Simulation summary

According to HSE06, KMoCl6 in C2/c has a sizes of the largest moments within atomic spheres (Mo) of 0.70 μB.

At the HSE06 level, Li1 O6 Rh1 Te1 in P-31c shows a sizes of the largest moments within atomic spheres (Rh) of 0.77 μB and a sizes of the largest moments within atomic spheres (O) of 0.16 μB.

At the HSE06 level, In3 K3 O8 Rh1 in R-3m shows a sizes of the largest moments within atomic spheres (Rh) of 0.64 μB.

At the HSE06 level, Ag1 Cl5 Fe1 Rb1 in C2/c shows a sizes of the largest moments within atomic spheres (Fe) of 3.93 μB and a sizes of the largest moments within atomic spheres (Cl) of 0.14 μB.

At the HSE06 level, Fe1 O4 U1 in Pca2_1 shows a sizes of the largest moments within atomic spheres (Fe) of 3.42 μB.

According to HSE06, ilmenite-type ZnMnO3 has a sizes of the largest moments within atomic spheres (Mn) of 2.65 μB.

At the HSE06 level, K1 Li1 Pa2 S5 in I4/mcm shows a sizes of the largest moments within atomic spheres (Pa) of 0.85 μB.

According to HSE06, CH8CuN2O5P2 in C2/c has a sizes of the largest moments within atomic spheres (Cu) of 0.79 μB.

When NiMnO3 (R-3) is measured, the ordered moment is 2.2 μB (for Mn, neutron diffraction) and the ordered moment is 1.8 μB (for Ni, neutron diffraction). At the HSE06 level, ilmenite-type NiMnO3 in R-3 shows a sizes of the largest moments within atomic spheres (Mn) of 2.59 μB and a sizes of the largest moments within atomic spheres (Ni) of 1.68 μB.

At the HSE06 level, Ce1 K1 Mn1 O6 W1 in R3m shows a sizes of the largest moments within atomic spheres (Mn) of 4.12 μB and a sizes of the largest moments within atomic spheres (Ce) of 0.95 μB.

According to HSE06, CuNb4Te2Se6 in C2/m has a sizes of the largest moments within atomic spheres (Nb) of 0.39 μB.

At the HSE06 level, KAgPO4 in Pna21 shows a sizes of the largest moments within atomic spheres (Ag) of 0.43 μB.

At the HSE06 level, Br12 K5 V3 in P-62m shows a sizes of the largest moments within atomic spheres (V) of 2.37 μB.

At the HSE06 level, Na3WH8 in I-42m shows a sizes of the largest moments within atomic spheres (W) of 0.28 μB.

At the HSE06 level, As3 Ba3 Ti1 in Cmce shows a sizes of the largest moments within atomic spheres (Ti) of 0.62 μB.

According to HSE06, Fe1 P1 V1 in Pnma has a sizes of the largest moments within atomic spheres (Fe) of 1.33 μB and a sizes of the largest moments within atomic spheres (V) of 1.33 μB.